Calculated properties

tungsten carbide (P6̄m2, hexagonal), structure type WC, compressive load ∥ [101̄0], other σij = 0 by RPBE (remark: not checked against measurements; in r2SCAN an instability sets in before the peak) -> ideal compressive strength (first peak of the true stress) 100.2 GPa, engineering compressive strain at the peak stress 15.6 %